DFT results

Within GGA-PBEsol, TiO<sub>2</sub> (Cmc2<sub>1</sub>) is found to have a calculated energy gap of 3.37 eV. Measurements on TiO2 (TiO2(B)) find a band gap of 3.0 eV (n-type).
AlGa<sub>4</sub>NP<sub>4</sub> (R3m) (-4.5% (0001) biaxial strain) was studied in HSE, where its length of lattice vector a equals 3.554 Å, its length of lattice vector c equals 46.83 Å, its crystallographic density D<sub>x</sub> equals 4.317 g cm⁻³, its average nearest-neighbor distance ⟨d<sub>NN</sub>⟩ equals 2.186 Å, its shortest center-to-vertex distance in the P coordination polyhedron equals 2.258 Å and its d<sub>max</sub> from P to its first coordination shell equals 2.350 Å.
Sr<sub>2</sub>Ca<sub>4</sub>SeTe<sub>5</sub> (C2/m) (uniaxially strained by -1% along [010]) was studied in HSE, where its average volume per atom equals 32.9 Å^3/atom.
ordered Cd<sub>0.6</sub>Mg<sub>0.4</sub>Se<sub>0.6</sub>Te<sub>0.2</sub>S<sub>0.2</sub> (Cm) was studied in r²SCAN, where its average volume per atom equals 28.2 Å^3/atom.
Nb<sub>3</sub>W<sub>3</sub>Mo<sub>2</sub> (Cmm2) (uniaxially strained by +3% along [100], zero transverse strain) was studied in SevenNet-l3i5 (machine-learned potential), where its strain energy equals 14.67 meV atom⁻¹ and its stress along the uniaxial loading direction (positive for tension) equals 9.040 GPa.
Within PET-OMat-S (machine-learned potential), Ru<sub>8</sub>Ni (I4/mmm) is found to have a single-crystal elastic constant C44 of 216.3 GPa, a Voigt-Reuss-Hill Poisson ratio ν<sub>VRH</sub> of 0.256, a longitudinal sound velocity v<sub>l</sub> (polycrystalline) of 6.444 km s⁻¹, a transverse sound velocity v<sub>t</sub> of the polycrystalline aggregate of 3.689 km s⁻¹ and a Θ<sub>D</sub> (elastic) of 512.2 K.
Within r²SCAN, MgGeIn2Sb2O8 (Cm) (remark: doubtful) is found to have a hole eff. mass (directional harmonic avg.) of 2.600 mₑ.
MgCd5Se6 (R3) was studied in r²SCAN, where its average volume per atom equals 28.4 Å^3/atom.